Computed values

r²SCAN+rVV10 gives a shorted capacitor of polar (Pca21) Hf0.5Zr0.5O2 (001) between Ti-ended TiB2(0001) electrodes (8 cation planes thick, ordered alloy, AlB2-type TiB2 strained to fit the film, abrupt single-domain model, polarization counted from cubic fluorite, at the interface that the polarization points toward) (remark: not checked against measurements; the film reconstructed here) an areal density of contacts from the film's O to the electrode's Ti of 22.7 per nm², a shortest length of contacts from the film's O to the electrode's Ti of 1.99 Å, a mean length of contacts from the film's O to the electrode's Ti of 2.21 Å, an areal density of contacts from the film's Hf to the electrode's Ti of 13.9 per nm², a shortest length of contacts from the film's Hf to the electrode's Ti of 2.87 Å and a mean length of contacts from the film's Hf to the electrode's Ti of 3.33 Å.
r²SCAN+rVV10 predicts that a short-circuited TiN(111)/Hf₀.₅Zr₀.₅O₂(001)/TiN(111) capacitor with a polar Pca2_1 film and Ti-terminated electrodes (8 cation planes thick, ordered alloy, rock-salt TiN strained to fit the film, abrupt single-domain model, polarization counted from cubic fluorite, with 1/2 N added for each outermost cation at its top interface, polarized toward the top interface, at the interface that the polarization points away from) (remark: not checked against measurements) has an areal density of contacts from the film's O to the electrode's Ti of 22.7 per nm², a shortest length of contacts from the film's O to the electrode's Ti of 2.07 Å, a mean length of contacts from the film's O to the electrode's Ti of 2.16 Å, an areal density of contacts from the film's Zr to the electrode's Ti of 13.9 per nm², a shortest length of contacts from the film's Zr to the electrode's Ti of 2.89 Å and a mean length of contacts from the film's Zr to the electrode's Ti of 3.46 Å.
r²SCAN+rVV10 predicts that a short-circuited TiN(111)/ZrO₂(001)/TiN(111) capacitor with a polar Pca2_1 film and Ti-terminated electrodes (6 cation planes thick, rock-salt TiN strained to fit the film, abrupt single-domain model, polarization counted from cubic fluorite, at the interface that the polarization points away from) (remark: not checked against measurements) has an areal density of contacts from the film's O to the electrode's Ti of 22.5 per nm², a shortest length of contacts from the film's O to the electrode's Ti of 2.07 Å, a mean length of contacts from the film's O to the electrode's Ti of 2.15 Å, an areal density of contacts from the film's Zr to the electrode's Ti of 26.3 per nm², a shortest length of contacts from the film's Zr to the electrode's Ti of 2.90 Å and a mean length of contacts from the film's Zr to the electrode's Ti of 3.44 Å.
r²SCAN+rVV10 gives a shorted MIM structure with TiN(001) plates and a (001)-oriented P4mm KNbO₃ insulator (17 cation planes thick, ending in NbO2, rock-salt TiN strained to fit the film, abrupt single-domain model, at the interface that the polarization points away from) (remark: not checked against measurements; the electrode is strained by up to 6.0%) an areal density of contacts from the film's O to the electrode's Ti of 12.7 per nm², a shortest length of contacts from the film's O to the electrode's Ti of 2.11 Å, a mean length of contacts from the film's O to the electrode's Ti of 2.11 Å, an areal density of contacts from the film's Nb to the electrode's N of 6.3 per nm², a shortest length of contacts from the film's Nb to the electrode's N of 2.27 Å and a mean length of contacts from the film's Nb to the electrode's N of 2.27 Å.